r2SCAN+U gives Mo3O8 (space group C2/m) a ΔE_f of -1.91 eV per atom.